{"compound": "Co2InAg3Cu4", "space_group": "Amm2, orthorhombic", "method": "r2SCAN meta-GGA", "remark": "doubtful: the cell and its end members may not have kept one structure", "mixing enthalpy with respect to I4/mmm CoAg2Cu2 and I4/mmm CoIn2Cu2 [meV per atom]": -34.02}